According to DFT-LDA, PbZnS2 (Pmn21) (remark: without LO-TO splitting) has a highest-frequency Γ mode without LO–TO splitting of 361 cm^-1.
At the GFN1-xTB (tight binding) level, GaAl₄P₅ (I-4m2, No. 119) shows a c44 of 48.45 GPa, a νH of 0.265, a Vickers hardness HV from an empirical formula of 5.649 GPa, a longitudinal wave speed cL in a polycrystal of 6.766 km/s, a polycrystalline transverse sound velocity of 3.829 km/s and a θD from elastic constants of 454.9 K.